## SnS in R3m, #160
r2SCAN+rVV10 results
formation energy from the elements: -0.43 eV/atom
observed: SnS (Pnma): formation enthalpy = -100 kJ/mol (298 K)

## BaNi3P7 in R3m, #160
r²SCAN results
ρ: 4.20 g/cc
energy relative to competing phases: 301 meV/atom
E_coh: 3.92 eV/atom
Fermi-level density of states: 0.41 per eV per atom

## MgHBr in C2/m, #12
r2SCAN+rVV10 results
volume: 18.5 Å³/atom

## ScVCoB6 in Pmma, #51
r²SCAN results
net magnetization: 0.00 μB/atom

## Nb8InSb in P4/mmm, #123
r²SCAN results
calculated band gap: 0.00 eV

## CsLiYTe3 in Cmcm, #63
optB86b-vdW results
volume: 34.7 Å³/atom

## BaLaNbVO6 in I-4, #82
r²SCAN results
ρ: 6.56 g/cc
E_coh: 6.59 eV/atom

## RuTa3Se8 in Imm2, #44
vdW-DF3-opt2 results
volume: 21.1 Å³/atom

## Li2Ca3Pr3Zn4 in P4/mmm, #123
r²SCAN results
ρ: 4.18 g/cc
energy relative to competing phases: 18 meV/atom
Fermi-level density of states: 0.67 per eV per atom

## TiOF2 in P4bm
r2SCANh results
formation energy from the elements: -3.53 eV/atom

## Sr4Al2Ir2SbAsO6 in Pc, #7
r²SCAN results
net magnetization: 0.00 μB/atom

## RuPt in P4/nmm, #129
r²SCAN results
K0: 298 GPa